formula	space group	system	expt.	functional	result
Ti₂VSi₂	P4/mbm	lattice fixed to that of Hf₂VSi₂	-	PBEsol+DMFT	largest lasting moment of a d shell in the paramagnet 0.529 μB; largest instantaneous moment of a d shell 2.052 μB; mass enhancement of the quasiparticles 1.375
BaSr₃SeTe₃	Amm2	+2% biaxial strain in (010), no Poisson relaxation	-	DFT-LDA	calculated smallest direct gap 1.693 eV
TaWV2Se8	Imm2	no spin	-	r2SCAN+D3(BJ)	calculated band gap 0.00 eV
AgAlSnSe₄	I4̄	-	-	DFT (PBEsol)	mean electron mass 0.14 m_e
PtAuO₂	P2/m	-3% strain along [001], no Poisson relaxation	-	r2SCAN meta-GGA	density of states within about 0.2 eV of the Fermi level 0.321 states/eV per atom; energy relative to the unstrained cell 8.220 meV/atom; uniaxial stress, positive in tension -5.946 GPa
CoNi7B4	Amm2	-	-	PET-OMat-S (machine-learned potential)	energy of formation -0.27 eV/atom
trirutile WV₂O₆	-	-	-	r2SCAN+D3(BJ)	net moment 0.44 μB/atom
CdS	R3m	-	CdS (phase not stated): electron mass 0.21 m_e (weighted average over directions)	r2SCAN meta-GGA	mean electron mass 0.16 m_e
FrRb2VTe4	I-42m	-	-	HSE06 hybrid DFT	mean electron mass 1.03 m_e
ZrVCu2Ga4	P4mm	+3% uniaxial strain along [100]	-	HSE06 hybrid DFT	volume 15.5 Å³/atom
CsK₂InBr₄	I4/mmm	-	-	PET-MAD-S 1.6+D3(BJ) (machine-learned potential)	volume 38.9 Å³/atom
RbLiIrCl₆	P312	-	-	DFT (PBEsol)	density 3.322 g/cm³; mean distance to the nearest neighbour 2.439 Å; lattice constant a 6.283 Å; lattice constant c 7.272 Å; mean distance from the Rb site to its 6 nearest neighbours 3.239 Å